formula; case; theory; remark; result
amorphous Si3N4 with 4.3 NH2 and 4.3 NH per nm²; "Cl atom (no bond to the surface; accepting 3 H bonds from N) of reacted HCl (split into Cl (with no bond to the surface) and H (on N)), coverage 0.86 per nm²"; PBEsol ΔSCF on r²SCAN+rVV10 geometries; "not checked against measurements; one small patch, and a learned potential made the glass; the surface is metastable, as it has a lower form; other products may be lower"; core-level Cl 2p3/2 binding-energy shift (relative to Cl bonded to H in gaseous HCl) -6.38 eV
bare Si(100), with buckled dimers (p(2×2)); Cl atom (bonded to Si of the surface) of reacted SiMe2Cl2 (split into C2H6ClSi (on Si) and Cl (on Si)), coverage 0.85 per nm²; PBEsol ΔSCF on r²SCAN+rVV10 geometries; "not checked against measurements; other products may be lower"; core-level Cl 2p3/2 binding-energy shift (relative to Cl bonded to Si in gaseous SiMe2Cl2) -1.77 eV
clean (110) surface of RuAl; "Cl atom (in Cl3Nb; bonded to Nb; Cl-Nb 2.31 Å) of reacted NbCl5 (split into Cl3Nb (on Al and Ru) and 2 × Cl (on Al and Ru)), areal coverage of 1.00 per square nanometer"; PBEsol ΔSCF on r²SCAN+rVV10 geometries; "not checked against measurements; other products may be lower"; core-level Cl 2p3/2 binding-energy shift (relative to Cl bonded to Nb in gaseous NbCl5, the mean over its unlike such atoms, after adding the adsorbate-free surface's work function) -2.66 eV
clean (110) surface of molybdenum; Cl atom (bonded to 3 Mo of the surface) of the adsorbed product of the step TaCl5 → TaCl4* + Cl*, areal coverage of 0.89 per square nanometer; PBEsol ΔSCF on r²SCAN+rVV10 geometries; "not checked against measurements; the product may have lower forms"; core-level Cl 2p3/2 binding-energy shift (relative to Cl bonded to Ta in gaseous TaCl5, the mean over its unlike such atoms, after adding the adsorbate-free surface's work function) -1.85 eV
bare amorphous InGaZnO4; Cl atom (bonded to Mo, and to In of the surface) of intact adsorbed MoO2Cl2, coverage 0.86 per nm²; PBEsol ΔSCF on r²SCAN+rVV10 geometries; "not checked against measurements; one small patch, and a learned potential made the glass; partly dissociated, with a bond stretched by over 18%; at best metastable, as a reacted form is lower"; core-level Cl 2p3/2 binding-energy shift (relative to Cl bonded to Mo in gaseous MoO2Cl2) -1.79 eV
α-cristobalite SiO2(101) with 4.9 Q³ silanols/nm²; "Cl atom (in Cl2Hf; bonded to Hf; one of 2 alike) of the adsorbed product of the step O-H* + O-HfCl3* → (O)2HfCl2* + HCl (earlier: HfCl4 binds at O-H and loses Cl as HCl), areal coverage of 0.61 per square nanometer"; PBEsol ΔSCF on r²SCAN+rVV10 geometries; "not checked against measurements; the product may have lower forms"; core-level Cl 2p3/2 binding-energy shift (relative to Cl bonded to Hf in gaseous HfCl4) -0.99 eV
bare α-Al2O3(0001); Cl atom (bonded to Al of the surface) of reacted BCl3 (split into BCl2 (on Al and O) and Cl (on Al)), coverage 0.73 per nm²; HSE06 ΔSCF on r²SCAN+rVV10 geometries; "not checked against measurements; other products may be lower"; core-level Cl 2p3/2 binding-energy shift (relative to Cl bonded to B in gaseous BCl3) -3.64 eV
H/Si0.5Ge0.5(100)-(2×1) with two H per dimer, one on each atom; Cl atom (bonded to Si of the surface) of reacted GeCl4 (split into Cl3Ge (on Ge) and Cl (on Si)), areal coverage of 0.82 per square nanometer; HSE06 ΔSCF on r²SCAN+rVV10 geometries; "not checked against measurements; one random arrangement of the alloy; other products may be lower"; core-level Cl 2p3/2 binding-energy shift (relative to Cl bonded to Ge in gaseous GeCl4) -2.75 eV